Computed values

crystal & symmetry & system & functional & remark & result \\
\hline
monoclinic hafnium oxide & P2$_{1}$/c & $\mathrm{N_{i}}$-$\mathrm{Ta_{Hf}}$, charge -3, spin 1/2, about C1 symmetry, nucleus: Ta with 6 O at 1.98 to 2.33 Å and 1 N at 2.10 Å, part of the defect and with the most spin & hybrid DFT (HSE06) & transition-metal guests' couplings missed their lab check; much of the isotropic part may be the PAW potential's error; the PAW potential made test molecules' isotropic parts too large; the orbital term is left out, and may be large; the isotropic part lacks core polarization; in a test radical the isotropic part was over 25% off the all-electron value & tantalum-181 hyperfine A-tensor principal value closest to zero -222 MHz; ¹⁸¹Ta hyperfine matrix eigenvalue with the middle absolute value -339 MHz; largest-magnitude principal value of A(¹⁸¹Ta) -429 MHz \\
2H-aluminum nitride & - & $\mathrm{Co_{i}}$, charge +1, 2 unpaired electrons & hybrid DFT (HSE06) & - & cobalt–aluminum separation for the 4th to 6th closest neighbouring aluminum atoms 2.45 Å; bond-stretching force constant k between Co and its 4th through 6th closest Al atoms 3.7 eV/Å² \\
a single Ta adatom on W(211) & - & - & RPBE & the same calculation in r2SCAN+rVV10 missed its lab check on barriers & lowest hopping diffusion barrier 0.684 eV; hopping diffusion barrier along the second easiest direction 2.996 eV; surface exchange barrier 1.911 eV \\
As atom with a dangling bond and two back bonds to Ga near the boundary between Al$_{2}$O$_{3}$ and As-terminated (001) GaAs & - & 0.7 Å into the GaAs from interface 1, the upper As-terminated (001) face of GaAs against Al2O3, total charge 0, reaction: As-H + H′2 → As-H′ + HH′ & DFT (r2SCAN) & one path at one site in one model; an end point may not be fully relaxed; the path dips below its end; not checked against measurements & final-state energy relative to the isolated neutral passivated site and gas-phase H$_{2}$ 0.32 eV \\
RuAl(110) with 4.0 F per nm² on its terrace & - & etch step *RuF3 + *F → RuF4(g) (the Ru is an adatom, and takes F from the terrace), 1.00 nm² cell & rev-vdW-DF2//r2SCAN+rVV10 & not checked against measurements; its electronic state is in doubt; r2SCAN+rVV10's magnetism here may be an artefact & reaction energy excluding product desorption 1.05 eV \\
Me-amd adsorbed on Ru(10-15) precovered with 17.7 Si per nm² & - & 1.69 nm² cell, Me-amd: N,N'-dimethylacetamidinate & optB88-vdW//rev-vdW-DF2 & the same calculation in rev-vdW-DF2 missed its lab check on clean surfaces; the surface itself rearranges; the layer rearranges into a lower form than its reference; the layer is metastable; the clean surface's cell may differ in width & ΔΔE_ads vs. clean surface (positive = weaker binding) 0.66 eV \\
amorphous indium gallium zinc oxide with an atomic ratio of In:Ga:Zn = 2:1:3 & - & O atom (bonded to 2 Ga and 1 Zn; 2.39 Å from the defect) at interstitial H (charge +1; as a hydroxyl; nearest metals In at 2.7 Å, In at 2.8 Å, Zn at 2.8 Å, Zn at 2.8 Å and Ga at 3.1 Å) & DFT (r2SCAN) & such values missed their lab check; a learned potential made the glass; includes a lasting rearrangement of the glass & ¹⁷O quadrupolar coupling constant C_Q 5.73 MHz; asymmetry parameter of the nuclear quadrupole interaction 0.41 \\
the reaction AlH(CH3)2I* + Cu* → AlH(CH3)I* + Cu(CH3)* on Al/Cu-terminated θ-CuAl2(101) & - & - & harmonic transition-state theory on r2SCAN+rVV10//rev-vdW-DF2 & the same calculation in rev-vdW-DF2 missed its lab check on barriers; the barrier may be far too high, as the path may not begin at the reactant's lowest pose; only an estimate, as no saddle converged; further bonds break past the saddle & log10 of the reverse rate constant in s⁻¹ at 300 °C, per site at unit coverages 3.4 \\
the reaction Si2H6* → 2 SiH3* on Ni/Si-terminated NiSi(111) precovered with 1.9 dmap per nm² & - & 1.54 nm² cell, dmap: 1-dimethylamino-2-propoxide & rev-vdW-DF2 & not checked against measurements; an adsorbed state may be short-lived; the layer has a lower arrangement that the search missed & energy of reaction with all species adsorbed separately -1.42 eV \\
near-interface Si dangling bond with three O back-bonds at SiO$_{2}$/Si(001) & - & 3.1 Å into the amorphous SiO2 from interface 1, total charge 0, reaction: Si-H → bare Si + H on a nearby anion & HISS + transition-state theory with a kT/h prefactor & one path at one site in one model; the same calculation in HSE06 missed its lab check & log10(k$_{f}$/s⁻¹) with zero-point energy correction at 125 °C -35.0; log10(k$_{f}$/s⁻¹) with zero-point energy correction at 400 °C -15.2; log10 of the reverse-reaction rate per second with zero-point vibrational energy correction, 125 °C -0.4; log10 of the reverse-reaction rate per second with zero-point vibrational energy correction, 400 °C 5.2 \\
an O vacancy with added H near the interface of HfO2 on Si(001) & - & 6.5 Å into the amorphous HfO2 from interface 1, the upper (001) face of Si against HfO2 & hybrid DFT (HSE06) & one site in one model; a lower structure may be missing; not checked against measurements & E$_{bind}$(H) referenced to H interstitial 6.9 Å deep in a-HfO$_{2}$, E$_{F}$ = E$_{V}$ of Si, positive for binding -0.20 eV; H dissociation energy to an interstitial site 6.9 Å into a-HfO$_{2}$, E$_{F}$ at the silicon midgap (positive if bound) 0.93 eV \\
W_Si substitutional defect at the (131) twin boundary in C54-type TiSi$_{2}$ & - & one solute atom per 0.73 nm², with a the shortest axis and c the longest & DFT-PBEsol & not checked against measurements & Rice-Wang change in cleavage work per impurity atom (negative when embrittling), impurity left in place on cleavage 0.31 eV \\
ceria (CeO2) & Fm-3m & La on Ce's site, in the growth that favours it most, with chemical potentials relative to the elements of -7.53 eV for La and -8.97 eV for Ce & r2SCAN with HSE06 band edges & not checked against measurements & defect formation energy ΔH$_{D}$,q (q = +1, E$_{F}$ = E$_{V}$) 0.49 eV \\
adsorbate-free (111) surface of CoSi$_{2}$ with Si/Co/Si as its top three atomic layers & - & Zr atom (bonded to 3 N and C, and to 3 Co of the surface) of intact adsorbed ZrCp(NMe2)3, coverage 0.91 per nm² & RPBE ΔSCF on r2SCAN+rVV10 geometries & its lab check passed, but had no case like this; partly dissociated, with a bond stretched by over 18%; its calibration, in a metal, may not carry over; less sure for a transition metal in a compound & Zr 3d5/2 BE (vs. E$_{F}$, one-point calibration to experiment) 180.41 eV \\
β-gallium oxide & C2/m & $\mathrm{Re_{Ga}}$, on the Ga site with 6 O neighbours at a mean 2.00 Å, net spin 1 μB at charge +3 and 2 μB at charge +2 & DD-r2SCAN & such values missed their lab check & reorganization energy in charge state +3, from the optimized geometry of charge state +2 1.04 eV; S$_{HR}$ in charge state +3, from the geometry of charge state +2 25; energy of the effective phonon mode at charge +3, 1D configuration coordinate for the +3/+2 transition 36 meV; reorganization energy in charge state +2, from the optimized geometry of charge state +3 1.10 eV; S$_{HR}$ in charge state +2, from the geometry of charge state +3 26; energy of the effective phonon mode at charge +2, 1D configuration coordinate for the +3/+2 transition 36 meV \\
amorphous In-Ga-O with In:Ga = 3:1 & - & O atom (bonded to 2 In and 1 Ga; 3.33 Å from the defect) at interstitial H (charge -1; as H on metal; nearest metals Ga at 1.7 Å, In at 2.3 Å, Ga at 2.9 Å, Ga at 3.2 Å and In at 3.3 Å) & HSE06 on r2SCAN geometries & such values missed their lab check; a learned potential made the glass; usually not the lowest form at this charge & ¹⁷O quadrupolar coupling constant C_Q 4.79 MHz \\
the reaction AlCpI* → Al(Cp)* + I* on Al-terminated D023-ZrAl3(110) & - & - & RPBE//rev-vdW-DF2 & - & E$_{TS}$ − E$_{IS}$, with the adsorbed reactant as initial state 0.00 eV \\
amorphous indium gallium zinc oxide with an atomic ratio of In:Ga:Zn = 2:3:1 & - & In atom (bonded to 5 O; 2.94 Å from the defect) at an O vacancy with one H 6.0 Å away (charge -1; as H on metal; the missing O was bonded to 1 In and 2 Ga; the metals nearest to the vacant site are In at 2.0 Å, Zn at 2.3 Å, Ga at 2.5 Å, Ga at 3.0 Å and In at 3.1 Å) & DFT (r2SCAN) & not checked against measurements; a learned potential made the glass; it may ionize in a larger cell; metals trap two of the electrons, and in HSE06 such forms are almost never as stable as charge +1; without the cell's charged background, about 0.2 eV higher per unit of positive charge; with the core hole its sign may differ & In 1s BE shift (initial state only) vs. mean In BE of the defect-free film 0.47 eV; ΔE$_{B}$(In 1s, initial state) with respect to the same site in the defect-free cell 0.07 eV \\
one Bi adatom at the triangular-microfaceted B step of the Hf(0001) surface & - & - & transition-state theory on r2SCAN+rVV10 with PBEsol's prefactor & this method missed its lab check on barriers; the slab's magnetism may be an artefact; only a scale, as the barrier is under 3 kT & terrace site-to-site jump frequency per path at 250 °C 8.6e+10 s⁻¹; terrace site-to-site jump frequency per path at 400 °C 1.5e+11 s⁻¹ \\
dissociation of [Ag(C$_{2}$H$_{8}$N$_{2}$)(H$_{2}$O)$_{2}$]⁺ into [Ag(C$_{2}$H$_{8}$N$_{2}$)(OH)], H$_{2}$O and H⁺ in water & - & ligand, in any protonation state: ethylenediamine & PBE0-D3(BJ)/SMD//B3LYP-D4 with 12 explicit outer waters & the same calculation in ωB97M-V/SMD missed its lab check; the method's mean absolute error on like measurements is 2.2 log units & acid dissociation constant (pKa) at 25 °C 8.1 \\
β-Si$_{3}$N$_{4}$(0001) with 6.0 NH$_{2}$/nm² and 6.0 NH/nm² & - & band of the symmetric N-H stretch of NH2 bonded to Hf and Si (one mode per cell) at the reacting site after the step N-Hf(NH2)(NMe2)2* + NH3 → N-Hf(NH2)2(NMe2)* + HNMe2 (earlier: Hf(NMe2)4 binds at N-H and loses NMe2 as HNMe2, then NH3 replaces the grafted group's NMe2 with NH2, releasing HNMe2), 1.5 nm² cell & DFT-PBEsol & another conformer than in r2SCAN+rVV10; the product may have lower forms & mean bond length ⟨r⟩ of the stretching bonds 1.027 Å \\
HZO & Pc & $\mathrm{Ta_{Hf}}$-$\mathrm{Si_{Hf}}$, polar orthorhombic phase, Hf and Zr in alternate (001) planes, charge +1, atom: Si with 4 O at 1.65 to 1.70 Å, part of the defect & r2SCAN ΔSCF & such values missed their lab check; the frozen core may make Si's shifts 10 to 20% too large & Si 2p core-level binding energy shift relative to substitutional Si on the Hf site in charge state 0 -0.05 eV; initial-state contribution to the Si 2p core-level shift relative to substitutional Si on the Hf site in charge state 0 0.04 eV; final-state contribution to the Si 2p core-level shift relative to Si on the Hf site in charge state 0 -0.09 eV \\
amorphous indium gallium zinc oxide with an atomic ratio of In:Ga:Zn = 3:1:1 & - & O atom (bonded to 3 In and 1 Ga at 1.89 to 2.27 Å), defect-free, quenched sample 5 & r2SCAN with semicore states & such values missed their lab check; a learned potential made the glass; the sign means little, as η is near 1 & ¹⁷O quadrupolar coupling constant C_Q -3.20 MHz \\
gas-phase abstraction W((CH3)3CN)2(N(CH3)2)2 + H → W((CH3)3CN)2(CH3NCH2)(N(CH3)2) + H2 & - & - & PW6B95-D3(BJ)//ωB97X-D3(BJ) & the same calculation in ωB97M-V missed its lab check on transition metals' reaction enthalpies & molar reaction enthalpy Δ$_{r}$H at T = 298 K -63.7 kJ/mol \\